Calculated properties

Q: What does PBE give for Ti2CuAl [Pmmm] (remark: doubtful)?
A: The Fermi velocity averaged over the Fermi surface is 3.005 10⁵ m/s.

Task: estimate the LDA result for TiSSe [R3m].
Answer: Fermi velocity averaged over the Fermi surface 2.066 10⁵ m/s

Task: estimate the vdW-DF result for hcp Ir [P63/mmc] (remark: doubtful).
Answer: Fermi velocity averaged over the Fermi surface 4.858 10⁵ m/s

Task: estimate the PBEsol result for L12 LaPb3 [Pm-3m] (remark: doubtful).
Answer: Fermi velocity averaged over the Fermi surface 5.247 10⁵ m/s

Task: estimate the WC result for ZrN [P63/mmc] (remark: doubtful).
Answer: Fermi velocity averaged over the Fermi surface 4.727 10⁵ m/s

Q: What does LDA give for NiSc [Pm-3m] ((001) biaxial strain, ε∥ = +3%, ε⊥ = 0)?
A: The Fermi velocity averaged over the Fermi surface is 6.000 10⁵ m/s, the strain energy per atom is 22.20 meV per atom and the avg. in-plane stress (+ = tension) is 7.804 GPa.

Q: What does PBE give for L12 Pt3Ag [Pm-3m] (remark: doubtful)?
A: The Fermi velocity averaged over the Fermi surface is 3.805 10⁵ m/s.

Q: What does PBEsol give for L12 Ni3Si (in the unit cell of Ni3Ge)?
A: The Fermi velocity averaged over the Fermi surface is 1.623 10⁵ m/s and the maximum atom-resolved spin moment is 0.000 μB.

Q: What does WC give for AuBiO2 [P4mm]?
A: The Fermi velocity averaged over the Fermi surface is 2.345 10⁵ m/s.

Task: estimate the PBE result for Ga3Li [Pm-3m] (remark: doubtful).
Answer: Fermi velocity averaged over the Fermi surface 11.69 10⁵ m/s

Task: estimate the RPBE result for RhAgCu [P3m1] (remark: doubtful).
Answer: Fermi velocity averaged over the Fermi surface 3.625 10⁵ m/s

Q: What does WC+SOC give for AlSn [P3m1] (remark: doubtful)?
A: The Fermi velocity averaged over the Fermi surface is 9.308 10⁵ m/s.

Q: What does rSCAN give for InGa [R-3m]?
A: The Fermi velocity averaged over the Fermi surface is 14.79 10⁵ m/s.

Q: What does r2SCAN+D3(BJ) give for YbSi [Cmcm] (+1.6% uniaxial deformation along [100], cell otherwise fixed) (remark: doubtful)?
A: The Fermi velocity averaged over the Fermi surface is 3.693 10⁵ m/s.

Q: What does r²SCAN give for CoAgAl [I4mm] (-1.6% axial strain in the [001] direction)?
A: The Fermi velocity averaged over the Fermi surface is 4.693 10⁵ m/s.

Task: estimate the PBEsol result for TlGaAs2 [P4/mmm] (remark: doubtful).
Answer: Fermi velocity averaged over the Fermi surface 9.006 10⁵ m/s